Calculated properties

Within r2SCAN + spin-orbit coupling, Hf3Co6Si2 in Im-3m is found to have a spin part of the magnetisation of 0.35 T. Within r2SCAN + spin-orbit coupling, ScTiCoIr in F-43m, No. 216 is found to have a spin part of the magnetisation of 0.19 T. Within r2SCAN + spin-orbit coupling, Sc5Fe2Cu in I4/mcm, No. 140 is found to have a spin part of the magnetisation of 0.11 T. Within r2SCAN + spin-orbit coupling, Ta2Fe21B6 in Fm-3m is found to have a spin part of the magnetisation of 1.78 T.